Simulation summary

wurtzite AlN with Zn on 8.33% of the cation sites and Ge on 8.33% of the cation sites, stress-free, one quasi-random Al40Zn4Ge4N48 cell by PBEsol (remark: not checked against measurements) => a-axis lattice constant 3.125 Å, c-axis lattice parameter 5.025 Å